According to LDA, WGe in P4/nmm has a D(E) averaged from about 0.2 eV below to about 0.2 eV above E$_F$ of 0.202 states/eV per atom and a Fermi-surface average of v$_F$ of 4.590 10⁵ m/s.